Simulation summary

Within r2SCAN, the (001) surface of Ni8Al in #139 (7.0 Å film) (remark: doubtful: it includes the strain energy of another functional's geometry) is found to have a surface energy per unit area of 2.51 J/m². The (001) surface of Pd6Au5In in #71 (18.7 Å film) was studied in r²SCAN+SOC (remark: doubtful: it includes the strain energy of another functional's geometry), where its surface energy per unit area equals 1.39 J/m². Within PBEsol+SOC, the (110) surface of RhCo4Ga5 in #123 (4.1 Å film) is found to have a surface energy per unit area of 1.81 J/m². Within r²SCAN+D3(BJ)-ATM, the (001) surface of CsClF2 in #58 (9.7 Å film) is found to have a surface energy per unit area of 0.21 J/m². The (110) surface of MgIr4 in #87 (17.2 Å film) was studied in OFR2 (remark: doubtful: it includes the strain energy of another functional's geometry), where its surface energy per unit area equals 3.22 J/m². The (100) surface of Co2Pd6Ni in Fmmm (3.8 Å film) was studied in HSE06 (remark: doubtful: it includes the strain energy of another functional's geometry), where its surface energy per unit area equals 1.57 J/m². The (10-10) surface of HfN (hafnium nitride) in #194 (8.1 Å film) was studied in HSE06 (remark: doubtful: it includes the strain energy of another functional's geometry), where its surface energy per unit area equals 2.16 J/m². The (110) surface of MgFeIr2 in #225 (4.3 Å film) was studied in r2SCAN (remark: doubtful), where its surface energy per unit area equals 1.98 J/m². Within r2SCAN, the (11-20) surface of In3GaP2Sb2 in #160 (6.5 Å film) is found to have a surface energy per unit area of 0.57 J/m². Within HSE12s+SOC, the (110) surface of Li2MgIn in #225 (9.4 Å film) (remark: doubtful: it includes the strain energy of another functional's geometry) is found to have a surface energy per unit area of 0.68 J/m². Within SevenNet-l3i5 (machine-learned potential), the (110) surface of ZnO in I4cm (9.0 Å film) is found to have a surface energy per unit area of 0.85 J/m². The (110) surface of MgHfPt2Bi2 in #122 (9.1 Å film) was studied in r²SCAN-L (remark: doubtful: it includes the strain energy of another functional's geometry), where its surface energy per unit area equals 0.95 J/m².